AsP3 in R3, neutral H interstitial, 36-atom cell, As-rich
functional: PET-OMat-S (machine-learned potential)
defect formation energy: 0.5 eV

orthorhombic MgScGaSe4 (magnesium scandium gallium selenide) in P222
functional: WC
remark: doubtful: it includes the strain energy of another functional's geometry
energy of mixing from MgSc2Se4 and MgGa2Se4 in the P-42m structure: 19.01 meV/atom